Simulation summary

At the hybrid DFT (HSE06) level, the triclinic Sn₂HgBi₂ (100) surface (P-1) (13.2 Å film) shows a density of states within about 0.2 eV of the Fermi level of 0.397 states/eV per atom.

According to DFT (r2SCAN), tetragonal ThPd₂Ge₂ (I4/mmm) has a density of states within about 0.2 eV of the Fermi level of 0.426 states/eV per atom.

According to DFT (r2SCAN), the (10-11) surface of Y3Se2 (R-3c) (14.2 Å film) has a density of states within about 0.2 eV of the Fermi level of 0.671 states/eV per atom.

According to DFT (r2SCAN), the tetragonal YCo₂Ga₂ (100) surface (I4/mmm) (8.0 Å film) has a density of states within about 0.2 eV of the Fermi level of 1.036 states/eV per atom.

According to DFT (r2SCAN), the tetragonal TaNb₂Ge₂ (100) surface (P4/mbm) (10.2 Å film) has a density of states within about 0.2 eV of the Fermi level of 0.514 states/eV per atom.

According to HSEsol, the rhombohedral Fe₅Al₂ (0001) surface (R-3m) (11.6 Å film) has a density of states within about 0.2 eV of the Fermi level of 0.357 states/eV per atom, a spin polarisation near the Fermi level of -44.48 % and a largest spin moment on one atom of 2.995 μB.

At the DFT (PBEsol) level, the (110) surface of Zr4RuRh (P4/mmm) (6.9 Å film) (remark: doubtful) shows a density of states within about 0.2 eV of the Fermi level of 1.116 states/eV per atom.

At the DFT (PBEsol) level, the monoclinic PtAuAg₂ (010) surface (C2/m) (8.5 Å film) (remark: doubtful) shows a density of states within about 0.2 eV of the Fermi level of 0.412 states/eV per atom.